Simulation summary

[r2SCAN+rVV10, for the best-conducting or the mean polarisation] lithium tin telluride LiSn2Te3 (Immm) (remark: above a zero of ε1 at 1.07 eV that is too damped to count): ħω_p of the lowest plasmon (most conductive polarisation or polarisation average) = 15.30 eV
[r2SCANh] SrMg3GeN4 (Cm) (remark: without LO-TO splitting): top zone-centre optical mode = 775 cm-1
[r2SCAN+rVV10] stannite Cu2CdSnS4 (I-42m): net magnetic moment μ = 0.0 Bohr magnetons per atom
[r2SCAN] zirconium germanide ZrGe (Cmcm): incompressibility = 131 GPa
[r2SCAN] copper gold silicide Cu6Au5Si (Immm): ΔEf = 0.0 eV atom⁻¹
[HSEsol] zinc beryllium selenide ZnBeSe2 (I-42d): computed smallest direct band-gap energy Eg,dir = 3.45 eV, computed band gap with SOC = 3.30 eV, density ρ = 4.99 g/cm^3, energy above the lowest-energy combination of other phases = 11 meV/atom
[r2SCAN+rVV10] Li2ZnGeO4 (Pc), (032) slab (remark: may be polar): surface energy per unit area = 1.1 J/m^2
[r2SCAN] HfSe2S (P2_1/m): net magnetic moment μ = 0.0 Bohr magnetons per atom
[r2SCAN] yttrium platinum germanide YPt2Ge (Pnma): ΔEf = -1.1 eV atom⁻¹
[r2SCAN+rVV10] CuAuTe2Se2 (P21/m): ΔEf = -0.1 eV atom⁻¹
[r2SCAN+U] Li2FeW2O8 (P-1): largest atom-resolved magnetic moment = 3.42 μ_B, magnetization = 0.00 T, magnetic energy difference ΔE = E_other − EFM (lowest-energy other order) = -2 meV per magnetic atom
[r2SCAN+rVV10] Y2SiTe (I4_1/amd): mean atomic volume = 27 Å^3/atom